DFT results

| Crystal | Space group | Theory | Result |
|---|---|---|---|
| hexagonal beryllium difluoride | No. 182 | r2SCAN | calculated smallest direct gap 8.89 eV |
| La2Ir3Ge5 | Ibam | r2SCAN | V/N 18.9 Å³ per atom |